DFT results

r2SCAN gives Co substituting for Fe in Y2Mn3FeSi4 [P-4m2] (1 in 4) (remark: doubtful) a density of states within about 0.4 eV of the Fermi level of 0.503 states/eV per atom, a spin polarisation near the Fermi level of -11.77 %, a net spin moment of the cell of 31.27 μB and a largest spin moment on one atom of 2.722 μB.